Calculated properties

## Ta₈In (space group I4/mmm), keeping the Ta₈Al lattice
PET-OMat-S (machine-learned potential) results
lowest q = 0 optical phonon frequency ν_opt (minus sign if imaginary): 65.59 cm^-1